DFT results

When tetragonal Ti4Rh3Zn (P4/mmm, #123) is calculated with r2SCAN, the real part ε1 of the complex permittivity for 633 nm light is 2.3 and the imaginary part of the dielectric constant at a wavelength of 633 nm is 19.
When monoclinic Cu2RhBr6 (C2/m, #12) is calculated with HSE06, the calculated spin-resolved band gap (one channel) is 1.95 eV.
When monoclinic Tb3Ni19B10 (C2/m, #12) is calculated with r2SCAN, the g(EF) is 0.52 per eV per atom.
We ran r2SCAN on tetragonal Y2NiPdC (P4/mmm, #123) and found that its mean Bader atomic volume of yttrium is 15.1 Å³, its mean Bader atomic volume of nickel is 16.4 Å³, its mean Bader atomic volume of palladium is 28.8 Å³ and its mean Bader atomic volume of carbon is 13.3 Å³.